Simulation summary

We ran LAK on r2SCAN geometries on F-43m 3C-SiC with 1.56% Zn occupancy of the C site (7.6×10²⁰ cm⁻³) (neutral dopants arranged periodically, fixed undoped r2SCAN cell, without spin-orbit interaction) (remark: not checked against measurements) and found that its calculated mean energy of the majority-spin Zn p level in the gap above the valence band edge is 1.31 eV, its calculated bottom of the majority-spin zinc p level in the gap above the valence band edge is 0.98 eV, its calculated upper edge of the majority-spin Zn p in-gap level relative to the VBM is 1.56 eV, its fractional occupation of the in-gap Zn p level in the majority spin channel is 100 % and its on-site Zn contribution to the majority-channel Zn p state in the forbidden gap is 29 %.